bare (0001) surface of α-Al2O3, C atom (bonded to 3 H and C; one of 2 alike) of intact adsorbed AlMe2(OiPr), coverage 0.73 per nm² / r²SCAN ΔSCF on r²SCAN+rVV10 geometries (remark: not checked against measurements; at best metastable, as a reacted form is lower) / C 1s binding energy shift relative to C bonded to 3 H and C in gas-phase AlMe2(OiPr): -0.26 eV / initial-state part of the C 1s shift (relative to C bonded to 3 H and C in gaseous AlMe2(OiPr)): 0.63 eV / final-state (screening) part of the C 1s shift (relative to C bonded to 3 H and C in gaseous AlMe2(OiPr)): -0.89 eV